Computed values

## 3R-NbS2 (space group R3m)
r²SCAN+D3(BJ) results
density of states within about 0.2 eV of the Fermi level: 0.924 states/eV per atom
mean Fermi velocity: 2.185 10⁵ m/s

## MgZnHgO3 (space group P2/m)
r²SCAN+D3(BJ)-ATM results
energy of mixing from Zn2HgO3 and Mg2HgO3 in the R-3m structure: -1.998 meV/atom

## ordered ReSTe0.75Se0.25 (space group R3m), biaxially strained by +0.5% in the (0001) plane
rev-vdW-DF2 results
volume: 21.3 Å³ per atom

## SnHg2TeSSe (space group P21)
DFT (r2SCAN) results
electron effective mass: 0.52 electron masses

## WCu2Al (space group P4mm)
DFT (PBEsol) results
bulk modulus: 187 GPa

## Ca2IrZn6 (space group P-3m1)
SevenNet-l3i5 (machine-learned potential) results
bulk modulus: 57 GPa

## θ-aluminium oxide, biaxially strained by +1% in the (001) plane
CAM-B3LYP results
calculated smallest direct gap: 10.12 eV
lab value: unstrained Al2O3 (hR10, R-3c): band gap = 8.7 eV (ceramic, >99% purity)

## Sr2AuP (space group R-3m)
hybrid DFT (HSE06) results
electron effective mass: 0.28 electron masses